Calculated properties

Q: What does r2SCAN+rVV10 give for polar Pca2₁ HfO2 containing Ca on 3.12% of cation sites together with compensating O-site vacancies on 1.56% of O sites (uniform cation-plane-crossing switching path through Pbcm (oxygen crosses), (111) film, ε_biax = +3%, one quasirandom Hf31CaO63 cell)?
A: The anion switching displacement relative to the cations (mean) is 0.804 Å and the effective charge per anion over the polarization reversal path is -2.03 e.

Task: estimate the HISS result for (Fe_Ga + H) near the a-SiO2/a-InGaZnO4 interface (model 2) (4.1 Å into the a-InGaZnO4 from interface 1) (remark: one site in one model; not checked against measurements).
Answer: E_reaction (passivation, H2 reservoir) at EF = E_midgap of amorphous InGaZnO4, negative for exothermic -2.01 eV

Task: estimate the r2SCAN result for an O atom (bonded to 1 In and 2 Ga; 3.33 Å from the defect) at interstitial H (charge -1; as a hydroxyl; nearest metals Ga at 2.5 Å, In at 2.6 Å, In at 2.8 Å, In at 2.9 Å and In at 3.0 Å) in amorphous In-Ga-O with In:Ga = 1:1 (remark: such values missed their lab check; a learned potential made the glass; metals trap two of the electrons, and in HSE06 such forms are almost never as stable as charge +1; includes a lasting rearrangement of the glass).
Answer: ¹⁷O quadrupolar coupling constant C_Q 5.63 MHz and asymmetry parameter η of the electric field gradient tensor 0.20

Q: What does optB88-vdW//rev-vdW-DF2 give for CH3CHCH(ads) → CH3CCH(ads) + H(ads) on RhAl(110) with mixed Al/Rh termination (remark: the same calculation in rev-vdW-DF2 missed its lab check)?
A: The forward activation barrier from the adsorbed reactant is 0.70 eV.

Task: estimate the r2SCAN result for a molybdenum dopant on a hafnium site in baddeleyite-type HfO2 (total magnetic moment 1 μB for q = +1 and 2 μB for q = 0) (remark: such energies were too low in their lab check).
Answer: vertical photoluminescence energy for electron capture at charge +1 1.62 eV and optical ionization energy (vertical) for electron detrapping from charge 0 3.46 eV

Task: estimate the r2SCAN+rVV10 + harmonic transition-state theory on rescaled r2SCAN geometries and vibrations result for hydrogen diffusing interstitially in Nb in Im-3m (in H2 at 1 bar, quantum tunnelling not included, treated as a dilute solid solution with no compound phases) (remark: the same calculation in r2SCAN missed its lab check on activation energies; rough, as the barrier is comparable to kT; beyond the dilute limit, so only a formal value).
Answer: base-10 logarithm of the permeability in atoms per meter per second at 100 °C 23.8, base-10 logarithm of the permeability in atoms per meter per second at 400 °C 21.8 and base-10 logarithm of the permeability in atoms per meter per second at 800 °C 20.8

Task: estimate the B2GP-PLYP-D3(BJ)//ωB97X-D3(BJ) result for gaseous GeBr4 (name: germanium tetrabromide) (remark: not checked against measurements).
Answer: adiabatic IE 10.25 eV, vertical electron affinity 1.25 eV, adiabatic electron affinity 2.20 eV and vertical detachment energy (VDE) of the anion 3.31 eV

Task: estimate the r2SCAN+rVV10 result for a shorted capacitor of monoclinic (P21/c) HfO2 (001) between Si-ended CoSi2(001) electrodes (8 cation planes thick, clamped to the polar phase's lattice, twofold axis a along the polar phase's long axis, fluorite-type CoSi2 strained to fit the film, abrupt single-domain model, at the wider of its two interfaces) (remark: not checked against measurements; the electrode is strained by up to 5.6%).
Answer: d_int (last cation plane of the film to first plane of the electrode) 2.61 Å, Δz_buckling (first electrode layer) 0.14 Å, areal Bader charge density of the nearer half of the electrode 2.60 e/nm², ⟨q_Bader⟩ of the film's outermost O atoms -1.48 e and maximum O–cation rumpling at the film's termination (positive for O outward) 0.98 Å

Q: What does DD-PBE0 give for an interstitial O2 molecule in amorphous InGaZnO4 of low density (4.75 g/cm³) (at a site beside a void where it rests at charge 0 as a triplet O2 molecule, with O bonded to no metal, and O bonded to Zn at 2.45 Å, Fermi level at the conduction band minimum, against O2 gas) (remark: a learned potential made the glass; not checked against measurements, and a related check on crystals missed; without dispersion; one site in one model)?
A: The E_f (q = 0) is -0.03 eV.

Q: What does r2SCAN + harmonic transition-state theory give for the •Si≡Si3 defect near the Si2N2O/Si(001) interface (1.0 Å into the Si from interface 2, total charge 0, reaction: Si-H + HF → Si-F + H2) (remark: one path at one site in one model; the bonds that change differ from those named; only H's modes are counted, with one too many at the saddle; no tunnelling; not checked against measurements)?
A: The forward kinetic isotope effect, kH/kD, at 125 °C is 2.0, the forward kinetic isotope effect, kH/kD, at 400 °C is 1.4, the H/D KIE for the reverse step at 125 °C is 1.6 and the H/D KIE for the reverse step at 400 °C is 1.5.

Q: What does one-shot HSE06 on r2SCAN+rVV10 orbitals and geometries give for a free-standing Hf0.5Zr0.5O2 slab (parent phase: monoclinic P21/c, orientation: (001), cation layers: 2) (alternating Hf and Zr planes, bare surfaces) (remark: this method missed its lab check; it may have no barrier to the lower form; only metastable; the k-mesh can miss a band edge)?
A: The bulk-referenced ionization potential on the side with the higher vacuum level is 8.12 eV and the bulk-referenced ionization potential on the side with the lower vacuum level is 8.03 eV.

Task: estimate the HSE06 result for oxygen vacancy near the Al2O3/Al0.25Ga0.75N(0001) interface (Ga-face (0001) Al0.25Ga0.75N against a-Al2O3, interface 1, 0.8 Å into the amorphous side, local environment 2 Al + 1 Ga) (remark: one site in one model; shallow levels aren't counted; a nearby site is lower; a lower state of another sort isn't counted; a lower structure may be missing).
Answer: stable charge state at the VBM of Al0.25Ga0.75N 2 e and stable charge q at the Al0.25Ga0.75N conduction-band edge Fermi level position 0.00 e